HSE06 on r²SCAN geometries gives an O atom (bonded to 1 In and 2 Ga; 3.73 Å from the defect) at interstitial H (charge +1; as a hydroxyl; nearest metals Ga at 2.4 Å, Zn at 2.4 Å, In at 3.1 Å, Ga at 3.3 Å and Ga at 3.3 Å) in amorphous InGaZnO4 of low density (5.24 g/cm³) (remark: such values missed their lab check; a learned potential made the glass) a ¹⁷O quadrupole coupling constant (C_Q) of 5.86 MHz.